Calculated properties

Y$_4$Pt$_2$O in P2$_1$/m
functional: r²SCAN
computed E$_g$ (with SOC): 0.00 eV